At the GGA-PBEsol level, neutral interstitial selenium (Se$_{i}$) in HgZn$_{5}$SeTe$_{5}$ (Cm, monoclinic) (periodic cell with 36 atoms) shows a calculated widest gap in the density of states around E$_{F}$ of 0.820 eV and a calculated energy of the lowest unoccupied state relative to the highest occupied state of 0.820 eV.